Q: What does r2SCAN+rVV10 give for initially bare Cu2O(111), after adsorbing 0.8 HCl per nm² (1.24 nm² cell) (remark: a rebuilt layer, which a real surface needn't reach; from a provisional projection; its electronic state is in doubt)?
A: The mean ICOHP of the intact back bonds to Cu before the modification (surface O bonded to 1 H of the added atoms) is -3.32 eV and the mean ICOHP of the intact back bonds to Cu after the modification (surface O bonded to 1 H of the added atoms) is -2.33 eV.